otherwise H-terminated Si(001)-(2×1), reaction Br* + H* → HBr(g) (recombinative desorption) at the two atoms of one dimer (Si-Br and Ge-H), slab model with a 2.36 nm² lateral cell by r2SCAN+rVV10 (remark: not checked against measurements) => reaction energy to the separated products 2.77 eV
diamond cubic Si, Ga_Si–Al_Si center, charge -1, spin 1/2, about C3v symmetry, nucleus: Al with 3 Si at 2.41 Å and 1 Ga at 2.60 Å, part of the defect, 2.6 Å from the atom with the most spin by HSE06 hybrid DFT => ²⁷Al nuclear quadrupole coupling constant (NQCC) 12.0 MHz, η 0.00, net spin within the atom's Voronoi cell 0.255 electrons, net s-electron spin within the atom's projector augmented-wave sphere 0.007 electrons, site-projected net spin of p character (PAW sphere) 0.079 electrons, d-orbital spin population in the atom's PAW sphere 0.005 electrons
amorphous In-Zn-O with In:Zn = 1:3, O atom (bonded to 2 In and 2 Zn; 3.28 Å from the defect) at an O vacancy (charge 0; the missing O was bonded to 1 In and 3 Zn; nearest metals Zn at 1.6 Å, Zn at 1.8 Å, In at 1.9 Å, Zn at 3.1 Å and Zn at 3.2 Å) by LAK on r2SCAN geometries (remark: such values missed their lab check; a learned potential made the glass; it may ionize in a larger cell) => ¹⁷O quadrupole coupling constant (C_Q) 2.63 MHz
gas-phase reaction BH2Br → BH2 + Br by r2SCAN+rVV10//PBE0-D3(BJ) (remark: not checked against measurements) => ΔH_298K of reaction 439.0 kJ mol⁻¹
abstraction reaction Al(CH3)2Cl + H → Al(CH3)2 + HCl in the gas phase by ωB97X-D3(BJ) => R_Al–Cl (reacting bond in reactant 1) 2.11 Å, Mayer bond order (MBO) of the reactive Al–Cl bond in the first reactant 1.14, net charge on the Al atom in reactant 1 by Hirshfeld partitioning 0.58 e
NH2/NH3-terminated AlN(0001) (3:1, one adsorbate on each top Al atom), C atom (in C4HF5; bonded to 2 F and C, and to N of the surface) of reacted hexafluorobutadiene (split into C4HF5 (with H from the slab, on N) and F (with no bond to the surface)), coverage 1.00 × 10¹⁴ cm⁻² by PBEsol ΔSCF on r2SCAN+rVV10 geometries (remark: not checked against measurements; the slab has an unscreened polarization field; other products may be lower) => C 1s core-level shift (CLS) from the line of C with bonds to 2 F and to C in gas-phase C4F6 -2.27 eV
bare m-WO3(001) surface, ordered monolayer of the thiol C6H5F9S (R-SH → RS* + H*, R = 1H,1H,2H,2H-perfluorohexyl, H* on a surface anion), 1.84 molecules per square nanometre, with 1 in the computational cell by rev-vdW-DF2 (remark: not checked against measurements; protons moved, so the layer isn't quite the equation's product) => energy change per molecule on reaction of the gas with the uncoated surface (negative if energy is released) -1.31 eV, ΔE_rxn per unit area (vs uncoated surface + gas, negative if exothermic) -2.4 eV/nm²
bare W(100), one impact of a neutral 15 eV He atom, incident along the normal, on a line that passes 1.29 Å from W at the top and 1.64 Å from W at the top, slab at 0 K, depths below the host's highest atom, negative above it by r2SCAN molecular dynamics (remark: one trajectory, not a mean) => depth of the impinging particle after 0.5 fs of simulation time -3.27 Å, depth of the impinging particle after 2.9 fs of simulation time -2.62 Å, depth of the impinging particle after 5.4 fs of simulation time -1.97 Å, depth of the impinging particle after 7.8 fs of simulation time -1.32 Å, depth of the impinging particle after 10.5 fs of simulation time -0.68 Å, depth of the impinging particle after 13.7 fs of simulation time -0.07 Å
gaseous GaMe(NH2), name: amido(methyl)gallium by binary-encounter-Bethe (BEB) theory on Hartree-Fock orbitals with an ωB97M-V threshold (remark: not checked against measurements) => Maxwellian electron-impact ionization rate coefficient at Te = 2 eV 5.1e-16 m³/s, Maxwellian electron-impact ionization rate coefficient at Te = 3 eV 2.9e-15 m³/s, Maxwellian electron-impact ionization rate coefficient at Te = 5 eV 1.5e-14 m³/s, Maxwellian electron-impact ionization rate coefficient at Te = 10 eV 6.7e-14 m³/s
methylated amorphous SiO2 with 2.8 Si-CH3/nm² and 1.4 OH/nm² (model of SiOCH), reaction O-H* + PH2(tBu) → O-PH(tBu)* + H2 (PH2(tBu) = (tert-butyl)phosphine), 1.45 nm² of surface per supercell by r2SCAN+rVV10 (remark: not checked against measurements; one patch of a glass that a learned potential made; the slab may have a lower form) => final-state energy with products adsorbed, relative to reactants at infinite separation -0.27 eV, E(separated products) − E(separated reactants) -0.23 eV, byproduct desorption energy, E_des 0.03 eV
a-InGaZnO (In:Ga:Zn = 4:2:3), In atom (bonded to 5 O; to 6 O without the defect; 2.44 Å from the defect) at an O vacancy (charge 0; the missing O was bonded to 4 In; nearest metals In at 2.2 Å, In at 2.2 Å, In at 2.4 Å, In at 2.4 Å and In at 3.1 Å) by r2SCAN meta-GGA (remark: such values missed their lab check, which had only other elements; a learned potential made the glass) => ¹¹⁵In quadrupolar coupling constant C_Q 373 MHz, quadrupole asymmetry parameter η 0.09
[Al(CHO2)(H2O)5]²⁺ dissolved in water, octahedral, singlet, ligand bound by 1 carboxyl O; ligand, in any protonation state: formate by B3LYP-D4/C-PCM with no outer waters => Al–O(carboxyl) bond length 1.855 Å, shortest Al–O(aqua) bond length 1.892 Å, longest Al–OH2 bond length 1.934 Å